[PBEsol on rescaled r2SCAN geometries] W [No. 229], interstitial Br atom, in 1 bar HBr + 1 bar H2, provided no compound precipitates (remark: not checked against measurements; the small cell strains the interstitial, raising its energy): log10 of the equilibrium concentration of dissolved Br in atoms per host atom at 100 °C = -156.2, log10 of the equilibrium concentration of dissolved Br in atoms per host atom at 400 °C = -88.7, log10 of the equilibrium concentration of dissolved Br in atoms per host atom at 800 °C = -57.3
[transition-state theory on HSE06-D3(BJ)//r2SCAN+rVV10] a-SiO2 slab with 4.1 surface OH per nm², reaction O-H* + Ru(EtCp)2 → O-Ru(EtCp)* + EtCpH (Ru(EtCp)2 = bis(ethylcyclopentadienyl)ruthenium) at a full inhibitor layer of 1,2,4-triazole (bound by triazole + OH* → C2H2N3* + H2O; 3.4 per nm²), less one molecule per cell,, lateral cell area 1.45 nm², under 10 Pa of gas (remark: not checked against measurements; one patch of a glass that a learned potential made; the slab has a lower form; with estimated vibrations): Arrhenius activation energy of the reaction from the adsorbed state at 250 °C = 2.46 eV, log10 of the surface reaction rate constant relative to the adsorbed state, k in s⁻¹, T = 250 °C = -12.7, decadic logarithm of the reverse reaction rate constant, k in s⁻¹, at 250 °C = 5.2, Arrhenius activation energy for desorption of the gaseous product at 250 °C = 1.01 eV, log10 of the rate coefficient for desorption of the gaseous product in s⁻¹ at 250 °C = 8.0, base-10 logarithm of the reactive sticking coefficient, 250 °C = -22.5
[r2SCAN + Kubo-Greenwood on PBEsol geometries] NiSi [No. 62], random distribution of C on the Si sublattice, 3.1 defects per 100 lattice sites, i.e. 6% of the Si sublattice, static lattice, directionally averaged (remark: not checked against measurements): residual resistivity ρ_0 = 25.5 μΩ·cm, ρ_res/c (c = defect concentration) = 8.2 μΩ cm per % of sites
[optB88-vdW//rev-vdW-DF2] MoSi2 [I4/mmm], (112) surface, outer planes as cut: Si/Si/Mo/Si at depths of 0.0/0.7/1.3/2.0 Å, axes: 3.2 × 3.2 × 7.9 Å (remark: not checked against measurements): surface energy σ (at mid-range chemical potentials) = 2.09 J m-2
[transition-state theory on rev-vdW-DF2//r2SCAN+rVV10] monoclinic ZrO2(-111), hydroxylated (4.5 bridging OH per nm²), reaction O-H* + Ru(EtCp)2 → O-Ru(EtCp)* + EtCpH (Ru(EtCp)2 = bis(ethylcyclopentadienyl)ruthenium) at a full inhibitor layer of 3-hexyne (bound by hexyne + H* → C6H11*; 3.0 per nm²), less one molecule per cell,, lateral cell area 1.33 nm², under 10 Pa of gas (remark: not checked against measurements; the reference layer relaxed to a lower form; with estimated vibrations): log10 of the site-normalized net reaction rate in s⁻¹ at 150 °C, with competing channels neglected = -22.2, log10 of the site-normalized net reaction rate in s⁻¹ at 250 °C, with competing channels neglected = -17.0, log10 of the site-normalized net reaction rate in s⁻¹ at 350 °C, with competing channels neglected = -13.7
[PBE0-D3(BJ)//ωB97X-D3(BJ)] the gas-phase ion-pair formation e⁻ + ZnH(OEt) → Zn(OEt)⁺ + H⁻ + e⁻ (remark: not checked against measurements): thermochemical threshold at 0 K = 10.88 eV
[ωB97M-V/C-PCM//B3LYP-D4] the aqueous cleavage of the Ga-O bond of Ga(OH)2(H2O)-OZn(OH)(H2O)2 (a cluster model of an oxide of In, Ga, Zn or Sn, such as IGZO or ITO) by F⁻, 3 further explicit waters, etchant at 1 mol/L, a path on which the metal first binds the new group (remark: this method missed its lab check; the change with temperature is unreliable; the metal has fewer neighbors than in many solids, so may react far more easily than its film; the metal may hold too few waters; ωB97M-V's barriers on metals are below measured ones; forms with a further bridge, which can be much lower, were left out): decadic logarithm of the Eyring–Polanyi rate per bond in s⁻¹ at 80 °C with etchant at 1 mol dm⁻³ = 8.9
[DFT (PBEsol)] rutile cell of 8 TiO2 formula units with 1 Ti replaced with Sc and 1 Li inserted interstitially, energetically most favorable arrangement found, no external stress, P1 space group, axes of the rutile parent cell with a ≤ b, single-domain fixed-cell response at 0 K (remark: the same calculation in r2SCAN+rVV10 missed its lab check; functionals disagree on whether it's polar; the cell is polar, so this may be a frozen ferroelectric's response; undoped rutile TiO2 comes out much too soft): average static dielectric constant = 116, a-axis static dielectric constant = 100, static dielectric tensor component ε_bb = 118, static permittivity ε_c = 130
[r2SCAN-D4//ωB97X-D3(BJ)] gas-phase ion-pair dissociation e⁻ + WF2(NH2) → WF(NH2)⁺ + F⁻ + e⁻ (remark: not checked against measurements; a ground state's spin is unsure): thermochemical threshold at 0 K = 9.90 eV
[transition-state theory on r2SCAN+rVV10] a-Al2O3 slab with 7.2 surface OH per nm², reaction Ru(tmm)(CO)3 → Ru(tmm)(CO)2* + CO (Ru(tmm)(CO)3 = tricarbonyl(trimethylenemethane)ruthenium), lateral cell area 1.11 nm², under 10 Pa of gas (remark: not checked against measurements; one patch of a glass that a learned potential made; the slab has a lower form): Arrhenius activation energy for desorption of the gaseous product at 250 °C = 0.23 eV, lg(A/s⁻¹), desorption of the gaseous product, T = 250 °C = 14.5, log10 of the rate coefficient for desorption of the gaseous product in s⁻¹ at 250 °C = 12.3
[RPBE//r2SCAN+rVV10] (10-10)-oriented β-Si3N4 with HCl adsorbed on its bare surface to an areal density of 0.8 nm⁻², reaction HCl(g) → HCl(surface, split or whole), surface unit cell of 1.32 nm² (remark: not checked against measurements; a rebuilt layer, which a real surface needn't reach): integral reaction energy at this coverage, averaged from zero coverage = -3.63 eV
[harmonic transition-state theory on r2SCAN+rVV10//rev-vdW-DF2] the reaction CH3C(CH3)O* → CH3C(CH2)O* + H* on Cu(111) (remark: the same calculation in rev-vdW-DF2 missed its lab check on barriers): decadic logarithm of the forward rate coefficient in s⁻¹ at 200 °C = 4.6, decadic logarithm of the forward rate coefficient in s⁻¹ at 300 °C = 5.9, decadic logarithm of the forward rate coefficient in s⁻¹ at 400 °C = 6.9, log₁₀(k_−1/s⁻¹), reverse step, per site with θ = 1 for each reacting adsorbate, T = 300 °C = 6.1, log10 of the reactive uptake coefficient per gas-surface collision at T = 300 °C = -5.1
[r2SCAN meta-GGA] Σ41 (910)[001] symmetric tilt grain boundary in bcc Mo (remark: this method missed its lab check; may depend on the cell's size): grain boundary energy = 1.555 J m-2, ΔV/A = 0.13 Å
[LAK + Landauer transport] Cu impurity at the hcp Ru (11-21)[1-100] symmetric tilt GB, replacing Ru, 4.77 solute atoms per nm² (remark: the same calculation in r2SCAN missed its lab check on pure metals' clean boundaries; may not be converged): additional specific resistance due to the solute = 0.181 fΩ m², resistance–area product (RA) = 0.579 fΩ m², ⟨R⟩, average electron reflection probability = 47.7 %, conductance per area from the Landauer formula = 0.8237 ×10¹⁵ S/m²
[PBE0-D3(BJ)] gas-phase reaction Si(NHiPr)(OMe)3 → Si(NH2)(OMe)3 + propene (remark: not checked against measurements): reaction enthalpy ΔH_r at T = 298 K = 78.5 kJ/mol, entropy of reaction, ΔS_rxn (T = 298 K, P = 1 bar) = 185 J/(mol K)
[r2SCAN meta-GGA] ordered Hf0.5Zr0.5O2 [No. 2], Au substitutional on Zr, alloy with ordered site occupancies: shortest Au–O bond length, q = -2 = 2.06 Å, displacement of Au from the lattice site in charge state -2 = 0.70 Å, shortest Au–O bond length, q = -3 = 2.03 Å, displacement of Au from the lattice site in charge state -3 = 1.02 Å
[transition-state theory on rev-vdW-DF2//r2SCAN+rVV10] bare TiN(100), reaction MoOCl4 → MoOCl3* + Cl* at a full inhibitor layer of pyridine (bound by pyridine → C5H4N* + ½ H2; 4.5 per nm²), 1.78 nm² cell, gas at 10 Pa (remark: not checked against measurements; each molecule is taken to wait as the bound ion; its electronic state is in doubt; the adsorbed precursor is ionized, so this holds only at about one per cell; with estimated vibrations): Arrhenius activation energy of the reaction from the adsorbed state at 400 °C = 0.96 eV, log10 of the surface reaction rate constant relative to the adsorbed state, k in s⁻¹, T = 400 °C = 3.7, log10 of the forward turnover frequency in s⁻¹ at 400 °C, neglecting the reverse reaction = 3.5
[r2SCAN molecular dynamics] AlN [No. 186], recoil event initiated on the nitrogen sublattice, B4 (wurtzite) structure, knock-on atom with 4 bonds to Al, 192-atom box at 0 K, knock-on direction [0.45 -1 0.55 0.56], 32° from aiming at a first neighbour, Al atom at forward distance 1.6 Å and lateral offset 1.0 Å (remark: not checked against measurements): total formation energy of the relaxed defects left by a recoil of 22.6 eV = 9.50 eV, total formation energy of the relaxed defects left by a recoil of 24.8 eV = 9.51 eV
[ωB97M-V/SMD//B3LYP-D4] HF2⁻-mediated Si–O bond scission in the SiO2 model cluster Si(OH)3-OSiF3 in water, 3 additional explicit water molecules, 1 M etchant, associative mechanism (remark: this method missed its lab check): overall free-energy barrier ΔG‡ (25 °C, largest climb from the reactants or any earlier minimum) = 27.5 kJ/mol, decadic logarithm of the Eyring–Polanyi rate per bond in s⁻¹ at 25 °C with etchant at 1 mol dm⁻³ = 8.0, decimal logarithm of the second-order Eyring rate coefficient per bond in dm³ mol⁻¹ s⁻¹ at 25 °C and infinite dilution = 8.0
[r2SCAN meta-GGA] amorphous oxide of Ga and Zn in the atomic ratio 1:5, O atom (neighbours Zn at 1.98 Å (which has 4 O), Zn at 1.99 Å (4 O), Zn at 2.13 Å (4 O), Zn at 2.15 Å (4 O); H at 2.27 Å; 2.27 Å from the defect) at interstitial H (charge 0; as H on metal; nearest metals Zn at 1.7 Å, Zn at 1.8 Å, Zn at 2.4 Å, Zn at 2.7 Å and Zn at 3.4 Å) (remark: a learned potential made the glass; the structure isn't a minimum in HSE06; this form is never the stable one in HSE06): atomic s spin population ρ_s in the PAW sphere = 0.005 electrons, p-orbital spin population in the atom's PAW sphere = 0.116 electrons
[PBE0-D3(BJ)//ωB97X-D3(BJ)] gas-phase ion-pair dissociation e⁻ + Ti(O)H2 → Ti(O)H⁺ + H⁻ + e⁻ (remark: not checked against measurements): thermochemical threshold at 0 K = 9.66 eV
[ωB97X-D3(BJ)] reactant complex of the gas-phase ligand exchange CuCl + Al(N(CH3)2)3 → Cu(N(CH3)2) + Al(N(CH3)2)2Cl, S = 0: S_rel (298 K, 1 bar, separated reactants as zero) = -148.0 J/(mol K), Cu–Al distance for the extra bond between the two reactants = 2.58 Å, MBO of the extra Cu–Al bond between the two reactants = 0.13, Hirshfeld fragment charge (first reactant) = -0.14 e
[DFT (PBEsol)] single Mo adatom on one layer of pseudomorphic Co on Rh(111) (remark: the adatom is metastable, as it's lower once it enters or rearranges the surface; it's partly embedded in the top layer; the added element's arrangement is assumed): exchange-reaction energy with a surface atom = -0.443 eV
[DFT-LDA] polar orthorhombic (Pca21) HfO2 with Gd on 3.12% of the cation sites and Ta on 3.12% of the cation sites, zero pressure, single Hf30GdTaO64 SQS realization, uniform (no nucleation or domain walls) switching through the tetragonal phase (remark: not checked against measurements): energy barrier for polarization reversal = 71.3 meV per formula unit, reaction energy of polarization switching, E_final − E_initial, without dopant rearrangement = -2.0 meV per formula unit, P_s along c (ΔP/2) = 56.5 μC/cm2